First-principles data

According to r²SCAN, Al_Ga in SrIn6Ga2 [P4/mmm] (substituted fraction x = 1/8) has a lattice constant a of 4.565 Å, a lattice constant c of 11.04 Å, a mean distance from the doped site to its nearest neighbour of 2.507 Å and a change in volume per atom of 0.052 %.
At the r²SCAN level, Se_P (8-fold site) in Zr3Pd4P4 [Immm] (substituted fraction x = 1/12) shows a lattice constant a of 3.643 Å, a lattice constant b of 7.529 Å, a lattice constant c of 12.99 Å, a mean distance from the doped site to its 2 nearest neighbours of 2.527 Å and a change in volume per atom of 1.161 %.
According to r²SCAN, Au4AgGa [P2/m] has a lattice constant a of 4.090 Å, a lattice constant b of 4.248 Å, a lattice constant c of 6.276 Å, a density of 15.54 g/cm³, a mean distance to the nearest neighbour of 2.804 Å and a mean distance from Ga to its 12 nearest neighbours of 2.873 Å.
At the r²SCAN level, Zn2HfO4 [Pbam] shows a lattice constant a of 5.223 Å, a lattice constant b of 9.617 Å and a lattice constant c of 3.247 Å.
According to r²SCAN, AuCu [P-3m1] has a lattice constant a of 2.787 Å and a lattice constant c of 8.874 Å.
According to PBEsol, TmNi4In [F-43m] has a lattice constant a of 6.917 Å. Experimentally, it has a = 6.993 Å (MgCu4Sn type).
According to r²SCAN, Pb_Ga (next to 3 As and 1 P) in ordered GaP0.125As0.875 [I-42m] (substituted fraction x = 1/16) has a lattice constant a of 5.699 Å, a lattice constant c of 22.75 Å, a mean distance from the doped site to its 4 nearest neighbours of 2.713 Å and a change in volume per atom of 3.044 %.
According to PBEsol, Se_P (site 1 of 4) in CrSi4P4 [P1] (substituted fraction x = 1/16) has a lattice constant a of 4.943 Å, a lattice constant b of 5.599 Å, a lattice constant c of 6.168 Å, a mean distance from the doped site to its 4 nearest neighbours of 2.424 Å and a change in volume per atom of 0.258 %.
According to r²SCAN, TiSi2 (titanium disilicide) [C2/c] has a lattice constant a of 3.529 Å, a lattice constant b of 13.52 Å and a lattice constant c of 3.563 Å.
According to r²SCAN, Mn2ZnC [R-3m] has a lattice constant a of 2.856 Å and a lattice constant c of 19.16 Å.
According to r²SCAN, Ge substituting for Sb in La3Mn2Sb3O14 [R-3m] (1 in 6) has a lattice constant a of 7.502 Å, a lattice constant c of 17.69 Å, a mean distance from the doped site to its 6 nearest neighbours of 1.932 Å and a change in volume per atom of -2.463 %.
At the HSE06 level, Mn_Mg in Mg2C3 (dimagnesium tricarbide) [Pnnm] (substituted fraction x = 1/16) shows a lattice constant a of 5.266 Å, a lattice constant b of 6.403 Å, a lattice constant c of 3.715 Å, a mean distance from the doped site to its 5 nearest neighbours of 2.278 Å and a change in volume per atom of -0.067 %.
At the r²SCAN level, PbSn2ZnS4 [P1] shows a lattice constant a of 3.969 Å, a lattice constant b of 6.904 Å and a lattice constant c of 8.003 Å.
At the r²SCAN level, LaY2Ga6 [P-31m] shows a lattice constant a of 7.307 Å and a lattice constant c of 4.258 Å.
At the r²SCAN level, CsKMgPb [Pm] shows a lattice constant a of 7.397 Å, a lattice constant b of 6.793 Å and a lattice constant c of 7.399 Å.
According to r²SCAN, PtPS [P213] has a lattice constant a of 5.843 Å, a density of 8.597 g/cm³, a mean distance to the nearest neighbour of 2.217 Å and a shortest distance between two atoms of 2.133 Å.